PET-OMat-S (machine-learned potential) run on Sb3 Se2 (space group #166), neutral Sb self-interstitial (Sbᵢ), antimony-rich, 35 atoms/cell (remark: doubtful: it includes the strain energy of another functional's geometry) finished: formation energy = 1.40 eV
r²SCAN run on As1 Nb1 Te1 (space group #12), Mo dopant on a Nb site (Mo_Nb), 1/10 substitution finished: density of states N(E) averaged over approximately EF ± 0.4 eV = 0.601 states/eV per atom